Calculated properties

With TM, we obtain for neutral copper on the ruthenium site in Al₄Cu₃Ru (space group #123) (32-atom simulation cell, with respect to the elemental phases) (remark: doubtful: it includes the strain energy of another functional's geometry) a defect formation energy of 1.0 eV.
With optPBE-vdW, we obtain for a lutetium dopant on a scandium site in LaSc₂Zn (space group #123) (substituted fraction x = 1/16) a DOS within ~0.4 eV of EF of 1.296 states/eV per atom.